Calculated properties

At the HSE06 level, the S_N substitutional at an N dangling-bond site with two Si and one Ga neighbour, near a Si3N4/polar-face GaN interface (1.3 Å into the amorphous Si3N4 from interface 1, the Ga face, (0001), of GaN against Si3N4) (remark: one site in one model; shallow levels aren't counted) shows a sole stable charge state within the GaN band gap of 0.00 e.